| compound | symmetry | theory | result |
|---|---|---|---|
| Ni2Pd8Ag | C2/m | r2SCAN | nickel 3d density of states at the Fermi energy per eV per nickel atom 0.63; palladium 4d density of states at the Fermi energy per eV per palladium atom 0.67; silver 4d density of states at the Fermi energy per eV per silver atom 0.088 |
| TiNbB4 | Immm | r2SCAN | titanium 3d density of states at the Fermi energy per eV per titanium atom 0.58; niobium 4d density of states at the Fermi energy per eV per niobium atom 0.55; boron 2p density of states at the Fermi energy per eV per boron atom 0.065 |
| Ti2NbP2 | P4/mbm | r2SCAN | titanium 3d density of states at the Fermi energy per eV per titanium atom 0.77; niobium 4d density of states at the Fermi energy per eV per niobium atom 0.99; phosphorus 3p density of states at the Fermi energy per eV per phosphorus atom 0.13 |
| Ag5SnSe5 | C2/m | r2SCAN | silver 4d density of states at the Fermi energy per eV per silver atom 0.17; tin 5s density of states at the Fermi energy per eV per tin atom 0.21; tin 5p density of states at the Fermi energy per eV per tin atom 0.092; selenium 4p density of states at the Fermi energy per eV per selenium atom 0.58 |
| Mn2Ni5Sn | Pbam | r2SCAN | manganese 3d density of states at the Fermi energy per eV per manganese atom 0.14; nickel 3d density of states at the Fermi energy per eV per nickel atom 0.38; tin 5s density of states at the Fermi energy per eV per tin atom 0.057; tin 5p density of states at the Fermi energy per eV per tin atom 0.25 |
| LaCo3Si2 | Imma | r2SCAN | lanthanum 5d density of states at the Fermi energy per eV per lanthanum atom 0.16; lanthanum 4f density of states at the Fermi energy per eV per lanthanum atom 0.030; cobalt 3d density of states at the Fermi energy per eV per cobalt atom 0.28; silicon 3p density of states at the Fermi energy per eV per silicon atom 0.10 |
| ZrVFe | Amm2 | r2SCAN | zirconium 4d density of states at the Fermi energy per eV per zirconium atom 0.56; vanadium 3d density of states at the Fermi energy per eV per vanadium atom 0.73; iron 3d density of states at the Fermi energy per eV per iron atom 0.34 |
| CoRhAl2 | P4/mmm | r2SCAN | cobalt 3d density of states at the Fermi energy per eV per cobalt atom 0.33; rhodium 4d density of states at the Fermi energy per eV per rhodium atom 0.26; aluminum 3p density of states at the Fermi energy per eV per aluminum atom 0.10 |
| LaIn2 | P6/mmm | r2SCAN | lanthanum 5d density of states at the Fermi energy per eV per lanthanum atom 0.83; lanthanum 4f density of states at the Fermi energy per eV per lanthanum atom 0.11; indium 5s density of states at the Fermi energy per eV per indium atom 0.054; indium 5p density of states at the Fermi energy per eV per indium atom 0.26 |
| Sc2AgSn | Fm-3m | r2SCAN | scandium 3d density of states at the Fermi energy per eV per scandium atom 0.78; silver 4d density of states at the Fermi energy per eV per silver atom 0.042; tin 5s density of states at the Fermi energy per eV per tin atom 0.014; tin 5p density of states at the Fermi energy per eV per tin atom 0.081 |
| PtCuSb4 | P21/c | r2SCAN | platinum 5d density of states at the Fermi energy per eV per platinum atom 0.23; copper 3d density of states at the Fermi energy per eV per copper atom 0.19; antimony 5s density of states at the Fermi energy per eV per antimony atom 0.064; antimony 5p density of states at the Fermi energy per eV per antimony atom 0.45 |
| NiScInTe3 | Cmcm | r2SCAN+rVV10 | nickel 3d density of states at the Fermi energy per eV per nickel atom 0.98; scandium 3d density of states at the Fermi energy per eV per scandium atom 0.33; indium 5s density of states at the Fermi energy per eV per indium atom 0.19; indium 5p density of states at the Fermi energy per eV per indium atom 0.055; tellurium 5s density of states at the Fermi energy per eV per tellurium atom 0.009; tellurium 5p density of states at the Fermi energy per eV per tellurium atom 0.35 |
| Sc3RhPd2Ga3 | P-62m | r2SCAN | scandium 3d density of states at the Fermi energy per eV per scandium atom 0.77; rhodium 4d density of states at the Fermi energy per eV per rhodium atom 0.61; palladium 4d density of states at the Fermi energy per eV per palladium atom 0.15; gallium 4s density of states at the Fermi energy per eV per gallium atom 0.026; gallium 4p density of states at the Fermi energy per eV per gallium atom 0.72 |
| CaLa2MgCo | P4/mmm | r2SCAN | calcium 3d density of states at the Fermi energy per eV per calcium atom 0.46; lanthanum 5d density of states at the Fermi energy per eV per lanthanum atom 0.97; lanthanum 4f density of states at the Fermi energy per eV per lanthanum atom 0.073; cobalt 3d density of states at the Fermi energy per eV per cobalt atom 0.39 |
| Cs2TlPbBr6 | P21/c | r2SCAN+rVV10 | thallium 6s density of states at the Fermi energy per eV per thallium atom 0.91; thallium 6p density of states at the Fermi energy per eV per thallium atom 0.026; lead 6s density of states at the Fermi energy per eV per lead atom 0.097; lead 6p density of states at the Fermi energy per eV per lead atom 0.17; bromine 4p density of states at the Fermi energy per eV per bromine atom 0.26 |
| Ni2Pt6Zn | P42/mnm | r2SCAN | nickel 3d density of states at the Fermi energy per eV per nickel atom 1.10; platinum 5d density of states at the Fermi energy per eV per platinum atom 0.58; zinc 3d density of states at the Fermi energy per eV per zinc atom 0.014 |
| Ti2TaPd3 | Cmmm | r2SCAN | titanium 3d density of states at the Fermi energy per eV per titanium atom 1.04; tantalum 5d density of states at the Fermi energy per eV per tantalum atom 1.26; palladium 4d density of states at the Fermi energy per eV per palladium atom 0.27 |
| Mg3MnAu6 | P21/m | r2SCAN | manganese 3d density of states at the Fermi energy per eV per manganese atom 0.38; gold 5d density of states at the Fermi energy per eV per gold atom 0.063 |
| Sc5Ni4Ge4Si2 | Immm | r2SCAN | scandium 3d density of states at the Fermi energy per eV per scandium atom 0.50; nickel 3d density of states at the Fermi energy per eV per nickel atom 0.29; germanium 4s density of states at the Fermi energy per eV per germanium atom 0.010; germanium 4p density of states at the Fermi energy per eV per germanium atom 0.16; silicon 3p density of states at the Fermi energy per eV per silicon atom 0.089 |
| Tl2Po5 | C2/m | r2SCAN+rVV10 | thallium 6s density of states at the Fermi energy per eV per thallium atom 0.053; thallium 6p density of states at the Fermi energy per eV per thallium atom 0.083; polonium 6p density of states at the Fermi energy per eV per polonium atom 0.48 |
| Sc2PdCuGa4 | Amm2 | r2SCAN | scandium 3d density of states at the Fermi energy per eV per scandium atom 0.62; palladium 4d density of states at the Fermi energy per eV per palladium atom 0.10; copper 3d density of states at the Fermi energy per eV per copper atom 0.079; gallium 4s density of states at the Fermi energy per eV per gallium atom 0.018; gallium 4p density of states at the Fermi energy per eV per gallium atom 0.17 |
| L10 MnPd | P4/mmm | r2SCAN | manganese 3d density of states at the Fermi energy per eV per manganese atom 0.051; palladium 4d density of states at the Fermi energy per eV per palladium atom 0.028 |
| Y4GaSn | C2/c | r2SCAN | yttrium 4d density of states at the Fermi energy per eV per yttrium atom 0.70; gallium 4s density of states at the Fermi energy per eV per gallium atom 0.013; gallium 4p density of states at the Fermi energy per eV per gallium atom 0.20; tin 5s density of states at the Fermi energy per eV per tin atom 0.011; tin 5p density of states at the Fermi energy per eV per tin atom 0.095 |
| Sc6Rh5Si | Cmmm | r2SCAN | scandium 3d density of states at the Fermi energy per eV per scandium atom 0.24; rhodium 4d density of states at the Fermi energy per eV per rhodium atom 0.34; silicon 3p density of states at the Fermi energy per eV per silicon atom 0.36 |